* C₆H₄ClNO₂ in P1̄, at 1.5 GPa: rVV10 hole effective mass mh* harmonically averaged over directions 2.987 m0
* MgBeSi2As4 in I-4: DFT-PBEsol hole effective mass mh* harmonically averaged over directions 0.251 m0
* Rb₂Ge₂Se₅ in P2₁/c, in the unit cell of K₂Ge₂Se₅: DFT-HSE06 (remark: doubtful) hole effective mass mh* harmonically averaged over directions 4.239 m0
* HgCa₂O₃ in Immm: BLYP hole effective mass mh* harmonically averaged over directions 1.127 m0, arithmetic mean of the Voigt and Reuss shear moduli 22.91 GPa, Hill Young's modulus EH 63.68 GPa, isotropic Poisson ratio (VRH) 0.390, vL (polycrystal) 4.572 km/s